Simulation summary

crystal & symmetry & method & result \\
\hline
ordered In$_{0.5}$Al$_{0.25}$Ga$_{0.25}$N & Pm & DFT (PBE) & mass density 5.908 g cm⁻³; avg. NN distance r$_{NN}$ 1.982 Å; length of lattice vector a 5.414 Å; unit cell dimension b 3.355 Å; c 5.917 Å; angle β between the conventional lattice vectors a and c 90.23 degrees \\
ordered W$_{0.5}$Mo$_{0.5}$SeTe & P3m1 & PBE+D3(BJ) & length of lattice vector a 3.381 Å; c 13.19 Å \\